Calculated properties

CCSD(T)//ωB97X-D3(BJ) predicts that the vapor-phase ligand metathesis of In(C2H5)2Cl with Zn(C2H5)2 giving In(C2H5)3 and Zn(C2H5)Cl (remark: not checked against measurements) has an enthalpy of reaction at 298 K of 5.1 kJ mol⁻¹.